First-principles data

At the HSE level, V_O with added N near the a-Al2O3/a-InGaZnO4 interface (d_int = 1.5 Å (in a-InGaZnO4, from interface #1)) (remark: one site in one model; the glass itself may hold the carrier; includes a wider rearrangement of the stack; this method missed its lab check) shows an E_t − E_v (+1/-1), a-InGaZnO4 of 1.99 eV.
At the ωB97X-D3(BJ) level, the transition state of the gas-phase protolysis Si(CH3)3(N(CH3)2) + HCOOH → Si(CH3)3(OCHO) + HN(CH3)2 (on the S = 0 spin surface) shows a length of the breaking Si–N bond of 2.08 angstrom, a Mayer bond order of the scissile silicon–nitrogen bond of 0.58, a length of the breaking H–O bond of 1.77 angstrom, a Mayer bond order of the scissile hydrogen–oxygen bond of 0.15, a Si···O separation in the nascent bond of 1.90 angstrom and a Mayer bond index for the forming Si-O bond of 0.65.
At the r2SCAN+rVV10 level, the reaction [C4H7O2]* + HfCp(NMe2)3 → NMe2* + [C4H7O2]Hf(C5H5)(NMe2)2 (HfCp(NMe2)3 = (cyclopentadienyl)tris(dimethylamido)hafnium) at a full inhibitor layer of butanoic acid (bound by nPrCOOH + NH2* → C4H7O2* + NH3; 4.3 per nm²) on a-Si3N4 with 4.3 NH2/nm² and 4.3 NH/nm² (in-plane cell area 1.16 nm²) (remark: not checked against measurements; from a constrained structure, not a true saddle; its edge-sharing tetrahedra may be unusually reactive; one patch of a glass that a learned potential made; the slab has a lower form) shows a transition-state energy relative to the separated reactants of 5.82 eV and a surface reaction barrier starting from the adsorbed state of 6.71 eV.
At the rev-vdW-DF2 level, an adlayer of CH2CHCH2 on Ir(111) (1.03 nm² cell) (remark: lies above a mixture of thinner and denser layers in rev-vdW-DF2) shows a ΔE_f per adsorbate at 5.8 nm^-2 vs. CH4(g) and H2(g), mean of 2.71 eV.
According to RPBE on r2SCAN geometries, Hf_Cu at the ISF on the (111) plane in Cu (copper) (Fm-3m) (remark: not checked against measurements) has a segregation energy at the site closest to the fault plane (negative = bound) of -0.027 eV.
At the PBE0-D3(BJ)//ωB97X-D3(BJ) level, the gas-phase dissociative ionization e⁻ + InMe2(OSiH3) → InMe2 + SiH3O⁺ (rearranged) + 2 e⁻ (remark: not checked against measurements) shows a thermodynamic threshold energy at 0 K of 10.40 eV.
At the optB88-vdW//rev-vdW-DF2 level, C6H6* on W(110) (slab cell with a surface area of 1.78 nm²) (remark: not checked against measurements; a forced packing, past saturation) shows an average E_ads at 3.9 adsorbates/nm², negative for exothermic adsorption of -0.84 eV.
At the transition-state theory on rev-vdW-DF2//r2SCAN+rVV10 level, the reaction [C2H5O]* + Ru(EtCp)2 → EtCp* + [C2H5O]Ru(EtCp) (Ru(EtCp)2 = bis(ethylcyclopentadienyl)ruthenium) at a full inhibitor layer of ethanol (bound by EtOH → C2H5O* + ½ H2; 5.7 per nm²) on clean (0001) facet of Ru (1.57 nm² supercell, gas pressure 10 Pa) (remark: not checked against measurements; from a constrained structure, not a true saddle; the separated products may be too high; the top may be a constrained point on the way into the layer; with estimated vibrations) shows a log10 of net reaction events per site per second at 150 °C, disregarding competing reactions of -29.8, a log10 of net reaction events per site per second at 250 °C, disregarding competing reactions of -24.4 and a log10 of net reaction events per site per second at 350 °C, disregarding competing reactions of -20.7.
At the B2GP-PLYP-D3(BJ)//ωB97X-D3(BJ) level, the gas-phase dissociation Ti(NEtMe)4 → Ti(NEtMe)3 + NEtMe (remark: not checked against measurements) shows a ΔE_diss(0 K) of 3.64 eV.
At the rev-vdW-DF2 level, SiH3 adsorbed on Ni(111) (remark: this method missed its lab check) shows a formation energy w.r.t. SiH4(g) + H2(g) of -1.68 eV.
At the r²SCAN level, Al (aluminium) (Fm-3m) (uniaxial tension along [111] superimposed on a constant hydrostatic pressure of 8 GPa, other stress components relaxed, stress and strain relative to the hydrostatic state) (remark: not checked against measurements; approximate; only a few wavevectors were tested) shows an ideal strength (true stress, limited by phonon instability) of 18.0 GPa and a nominal tensile strain at the onset of instability of 17.5 %.
At the r2SCAN on HSE06 geometries level, a vacancy of Al in α-Al2O3 (R-3c) (charge 0, spin 3/2, about C3 symmetry, nucleus: Al with 6 O at 1.85 to 1.97 Å, 4.0 Å from the atom with the most spin, mean of 3 alike) (remark: the ground state is unsure) shows an aluminum-27 nuclear quadrupole coupling eQV_zz/h of 2.54 MHz and a spin density integrated over the atom's Voronoi cell of 0.006 electrons.